With r²SCAN, we obtain for a self-trapped electron in Al2(CN2)3 (R-3c) an energy gain of the trapped state over the delocalized state of 0.15 eV, an energy level below the conduction band minimum of 1.99 eV and a lattice deformation energy of 1.84 eV.
Calculations on a small hole polaron in Cd2Ge2As3P (C2) with r²SCAN+rVV10 (remark: no self-trapped carrier was found) yield an energy gain of the trapped state over the delocalized state of 0.00 eV.
Calculations on electron self-trapping in ZnCN2 (zinc carbodiimide) (I-42d) with r²SCAN yield an energy gain of the trapped state over the delocalized state of 0.37 eV, an energy level below the conduction band minimum of 2.26 eV, a lattice deformation energy of 1.89 eV and an activation energy for hopping of 0.37 eV.
With r²SCAN, we obtain for electron self-trapping in CaGa2S4 (calcium gallium sulfide) (Fddd) an energy gain of the trapped state over the delocalized state of 0.17 eV, an energy level below the conduction band minimum of 1.03 eV and a lattice deformation energy of 0.86 eV.